Computed values

amorphous form of Ga2O3, O atom (neighbours Ga at 1.90 Å (which has 4 O), Ga at 2.00 Å (4 O), Ga at 2.12 Å (4 O), Ga at 2.14 Å (5 O); 2.28 Å from the defect) at an O vacancy (charge 0; the missing O was bonded to 3 Ga; nearest metals Ga at 1.5 Å, Ga at 1.7 Å, Ga at 2.0 Å, Ga at 2.8 Å and Ga at 3.1 Å) by LAK with a full core hole on r2SCAN geometries (remark: such values missed their lab check; a learned potential made the glass) => O K-edge XANES onset shift (same atom, with defect minus without) -0.41 eV, O K-edge XAS spectral centroid relative to that of the same atom in the absence of the defect -0.25 eV
amorphous form of InGaZnO4, O atom (neighbours Ga at 1.91 Å (which has 5 O), In at 2.11 Å (5 O), In at 2.15 Å (6 O); 2.41 Å from the defect) at an O vacancy (charge 0; the missing O was bonded to 1 In and 3 Ga; nearest metals Ga at 1.8 Å, Ga at 2.3 Å, Ga at 2.3 Å, In at 2.4 Å and Ga at 3.6 Å) by r2SCAN with half a core hole (remark: such values missed their lab check; a learned potential made the glass; it may ionize in a larger cell) => O K-edge XANES onset shift (same atom, with defect minus without) -0.46 eV, O K-edge XAS spectral centroid relative to that of the same atom in the absence of the defect -0.17 eV
amorphous 2:1:2 indium-gallium-zinc oxide, O atom (neighbours Zn at 2.00 Å (which has 4 O), Zn at 2.03 Å (4 O), In at 2.08 Å (4 O), In at 2.20 Å (5 O); 2.93 Å from the defect) at an O vacancy (charge 0; the missing O was bonded to 2 In and 2 Zn; nearest metals Zn at 1.8 Å, In at 1.9 Å, Zn at 2.2 Å, In at 2.5 Å and In at 2.9 Å) by r2SCAN with a full core hole (remark: such values missed their lab check; a learned potential made the glass; it may ionize in a larger cell) => O K-edge XANES onset shift (same atom, with defect minus without) 0.33 eV, O K-edge XAS spectral centroid relative to that of the same atom in the absence of the defect 0.10 eV
amorphous In-Ga-O with In:Ga = 3:1, O atom (neighbours Ga at 1.89 Å (which has 5 O), In at 2.16 Å (5 O), In at 2.22 Å (6 O), In at 2.25 Å (5 O); 3.89 Å from the defect) at an O vacancy (charge +2; the missing O was bonded to 1 In and 2 Ga; nearest metals Ga at 2.1 Å, In at 2.3 Å, Ga at 2.8 Å, In at 3.4 Å and Ga at 3.4 Å) by r2SCAN with a full core hole (remark: such values missed their lab check; a learned potential made the glass; includes a lasting rearrangement of the glass) => O K-edge XANES onset shift (same atom, with defect minus without) -0.09 eV, O K-edge XAS spectral centroid relative to that of the same atom in the absence of the defect -0.26 eV
amorphous 1:1:4 indium-gallium-zinc oxide, O atom (of those within 4 Å) whose 1s level changes most at an O vacancy (charge +2) by r2SCAN with half a core hole (remark: such values missed their lab check; a learned potential made the glass; some sites include a lasting rearrangement of the glass) => chemical shift of the O K-edge NEXAFS onset from the same atom's defect-free value, mean across 16 sites -0.24 eV, lowest value over 16 sites of the oxygen K-edge X-ray absorption onset shift, referenced to the same atom without the defect -1.13 eV, shift of the O K-edge absorption threshold with respect to the same atom in the absence of the defect, maximum across 16 sites 0.51 eV, site-to-site variation in the shift of the oxygen K-edge onset (1σ, 16 sites) 0.47 eV, shift of the onset of the O K-edge absorption (relative to the same atom without the defect, mean over the 4 sites where it's bonded to 1 In, 1 Ga and 1 Zn) -0.42 eV, shift of the onset of the O K-edge absorption (relative to the same atom without the defect, mean over the 3 sites where it's bonded to 4 Zn) -0.11 eV
amorphous In-Ga-Zn oxide (In:Ga:Zn = 1:3:2), O atom (neighbours Ga at 1.96 Å (which has 5 O), Zn at 1.97 Å (4 O), Zn at 1.98 Å (5 O), Zn at 2.06 Å (4 O); 3.55 Å from the defect) at an O vacancy (charge 0; the missing O was bonded to 1 In, 1 Ga and 2 Zn; nearest metals Ga at 1.4 Å, Zn at 1.4 Å, In at 2.5 Å, Zn at 2.7 Å and Zn at 3.4 Å) by r2SCAN with half a core hole (remark: such values missed their lab check; a learned potential made the glass) => O K-edge XANES onset shift (same atom, with defect minus without) -0.06 eV, O K-edge XAS spectral centroid relative to that of the same atom in the absence of the defect 0.09 eV
amorphous 1:3:6 indium-gallium-zinc oxide, O atom (neighbours Zn at 1.90 Å (which has 4 O), Zn at 1.91 Å (4 O), In at 2.00 Å (4 O); 3.73 Å from the defect) at an O vacancy (charge +2; the missing O was bonded to 1 Ga and 2 Zn; nearest metals Ga at 1.8 Å, Zn at 2.6 Å, Zn at 3.0 Å, Zn at 3.3 Å and Zn at 3.5 Å) by r2SCAN with a full core hole (remark: such values missed their lab check; a learned potential made the glass; includes a lasting rearrangement of the glass) => O K-edge XANES onset shift (same atom, with defect minus without) -0.93 eV, O K-edge XAS spectral centroid relative to that of the same atom in the absence of the defect 0.30 eV
amorphous In-Ga oxide (In:Ga = 1:1), O atom (neighbours In at 2.09 Å (which has 5 O), In at 2.09 Å (5 O), In at 2.15 Å (6 O); 2.42 Å from the defect) at an O vacancy (charge +2; the missing O was bonded to 3 In and 1 Ga; nearest metals Ga at 2.0 Å, In at 2.3 Å, In at 2.5 Å, In at 2.7 Å and In at 3.3 Å) by r2SCAN with half a core hole (remark: such values missed their lab check; a learned potential made the glass) => O K-edge XANES onset shift (same atom, with defect minus without) -0.23 eV, O K-edge XAS spectral centroid relative to that of the same atom in the absence of the defect -0.26 eV
amorphous form of In2O3, O atom (of a hydroxyl; neighbours In at 2.27 Å (which has 6 O), In at 2.33 Å (6 O); H at 0.978 Å; 0.98 Å from the defect) at interstitial H (charge +1; as a hydroxyl; nearest metals In at 2.6 Å, In at 2.8 Å, In at 2.9 Å, In at 3.2 Å and In at 3.3 Å) by r2SCAN with a full core hole (remark: such values missed their lab check; a learned potential made the glass) => O K-edge XANES onset shift (same atom, with defect minus without) 2.19 eV, O K-edge XAS spectral centroid relative to that of the same atom in the absence of the defect 0.60 eV
amorphous In-Ga-Zn oxide (In:Ga:Zn = 4:2:3), O atom (neighbours Zn at 2.04 Å (which has 4 O), In at 2.16 Å (5 O), In at 2.25 Å (5 O), In at 2.27 Å (6 O); 2.88 Å from the defect) at an O vacancy (charge 0; the missing O was bonded to 2 In and 2 Ga; nearest metals Ga at 1.5 Å, Ga at 1.9 Å, In at 2.4 Å, In at 2.5 Å and Zn at 3.5 Å) by LAK with a full core hole on r2SCAN geometries (remark: such values missed their lab check; a learned potential made the glass; it may ionize in a larger cell) => O K-edge XANES onset shift (same atom, with defect minus without) -0.12 eV, O K-edge XAS spectral centroid relative to that of the same atom in the absence of the defect -0.10 eV
amorphous 1:2:1 indium-gallium-zinc oxide, O atom (neighbours Ga at 1.83 Å (which has 4 O), Ga at 1.85 Å (4 O), Zn at 1.99 Å (4 O); 3.11 Å from the defect) at an O vacancy (charge +2; the missing O was bonded to 3 Ga; nearest metals Ga at 2.5 Å, Ga at 2.6 Å, Ga at 2.8 Å, Zn at 3.5 Å and Ga at 3.6 Å) by LAK with a full core hole on r2SCAN geometries (remark: such values missed their lab check; a learned potential made the glass; includes a lasting rearrangement of the glass) => O K-edge XANES onset shift (same atom, with defect minus without) -0.46 eV, O K-edge XAS spectral centroid relative to that of the same atom in the absence of the defect -0.24 eV